Computed values

formula  symmetry  system  method  remark  isotropic ²⁹Si hyperfine coupling a [MHz]  axial ²⁹Si hyperfine coupling b (A∥ = a + 2b) [MHz]
diamond cubic Si  Fd-3m  C on Si's site next to a vacancy of Si, charge -1, spin 1/2, about Cs symmetry, nucleus: Si with 4 Si at 2.36 Å, 5.91 Å from the atom with the most spin, mean of 2 alike  PBEsol on HSE06 geometries  the isotropic part lacks core polarization  -11.5  -1.87